First-principles data

Formula & Symmetry & Theory & Remark & Result \\
\hline
TaNb2Au2 & I4/mmm & DFT (r2SCAN) & - & ρλ product along the least favorable axis 19.4 ×10⁻¹⁶ Ω m² \\
Hf2Ni4AlSi3 & P-4m2 & DFT (r2SCAN) & - & Hf 5d PDOS at E$_{F}$ (states/eV/Hf atom) 0.69; Ni 3d PDOS at E$_{F}$ (states/eV/Ni atom) 0.52; Al 3p PDOS at E$_{F}$ (states/eV/Al atom) 0.17; Si 3p PDOS at E$_{F}$ (states/eV/Si atom) 0.26 \\
Ti$_{2}$Ta$_{2}$Nb$_{5}$ & No. 2 & DFT (r2SCAN) & - & bulk modulus B 164 GPa \\
SrRh$_{4}$Sb$_{12}$ & No. 204 & DFT (r2SCAN) & metallic, and in good metals electrons carry most of the heat & Pugh's ratio B/G 1.91; longitudinal elastic wave velocity (v$_{l}$) 4.47 km/s; shear-wave speed c$_{s}$ 2.48 km/s; average speed of sound 2.76 km/s; T$_{D}$ 284 K; κ$_{ph}$,min 0.62 W/m·K \\
ScTa$_{4}$Mn$_{5}$ & No. 123 & DFT (r2SCAN) & - & site-resolved magnetic moment (Sc) -0.45 μ_B \\
NaPb$_{2}$IO$_{6}$ & No. 14 & r²SCAN shifted to the HSE06 gap + SOC & - & direct absorption edge (α = 1 μm⁻¹) 4.26 eV; computed energy difference ΔE (absorption onset minus band gap) 0.07 eV; direct absorption edge (α = 10 μm⁻¹) 4.49 eV; direct contribution to the absorption coefficient at 589 nm 0.00 per μm; ideal PCE at 0.5 μm absorber thickness (direct transitions only) 0.0 % \\
(O2)Zn2F6 & P2/c & r²SCAN+rVV10 & - & average volume per atom 13.7 Å³/atom \\
Na2RuTeO6 & R3 & r²SCAN shifted to the HSE06 gap & - & refractive index extrapolated to infinite wavelength 2.08; ε$_{inf}$ 4.31; refractive index at 589 nm 2.56; long-wavelength birefringence 0.290; refractive-index anisotropy at 589 nm 0.879; direct absorption edge (α = 1 μm⁻¹) 2.20 eV \\
Yb$_{8}$Ge$_{3}$Sb$_{5}$ & No. 139 & r²SCAN+rVV10 & - & formation energy per atom -1.08 eV per atom \\
Sr$_{4}$AlSn$_{3}$ & No. 25 & DFT (r2SCAN) & metallic, and in good metals electrons carry most of the heat & Pugh's ratio B/G 1.42; longitudinal elastic wave velocity (v$_{l}$) 3.96 km/s; shear-wave speed c$_{s}$ 2.39 km/s; average speed of sound 2.64 km/s; T$_{D}$ 241 K; κ$_{ph}$,min 0.46 W/m·K \\
C$_{9}$H$_{5}$N$_{3}$S & No. 2 & r²SCAN+rVV10 shifted to the HSE06 gap & - & refractive index for 589 nm light polarised at an angle of 26° to the b-axis 1.57; real part of the refractive index at 589 nm with the electric field 12° off the a axis 2.13; n(589 nm) at 47° from c 2.52 \\
BaLaAu$_{2}$Sb$_{2}$ & No. 194 & r²SCAN+rVV10 & - & reflectance at 450 nm 42 %; reflectance at 550 nm 40 %; reflectance at 633 nm 39 %; reflectance at 650 nm 41 % \\